1. TaAuCu2Te4 in P-42m, hydrogen interstitial: r2SCAN+rVV10, against HSE06's band edges EC − ED 1.02 eV, acceptor level above the VBM 0.57 eV, ionisation energy of the defect's deepest level with respect to the closer band edge 0.57 eV, H⁺ interstitial formation energy at the valence band edge 1.44 eV
2. Ti2SrN3 in Immm: DFT (PBEsol) mean atomic volume 12.2 Å3/atom